DFT results

Compound  Space group  Theory  Electron effective mass [mₑ]
YIn2GaO6  R3  PBE  0.26